Calculated properties

Compound, Space group, Case, Method, Result
KBaYMoO₆, F4̄3m, -, DFT (r2SCAN), V/N 14 Å^3/atom
double perovskite Sr₂AlTaO₆, Fm3̄m, temperature: 300, DFT (r2SCAN), "lattice thermal conductivity along the most conductive direction at 300 K (BTE, r2SCAN) 9.44 W m-1 K-1; average lattice thermal conductivity κ_L at 300 K without isotope scattering (Boltzmann transport equation, r2SCAN) 9.46 W m-1 K-1; four-phonon scattering fraction for heat-carrying modes at 300 K from the Boltzmann transport equation with r2SCAN 15.4 %; mean free path above which phonons carry half of the heat at 300 K (Boltzmann transport, r²SCAN) 7.0 nm; r2SCAN-BTE κ_l ∥ a at 300 K 9.44 W m-1 K-1; lattice contribution to the thermal conductivity along b at 300 K (Boltzmann transport, r2SCAN meta-GGA) 9.44 W m-1 K-1"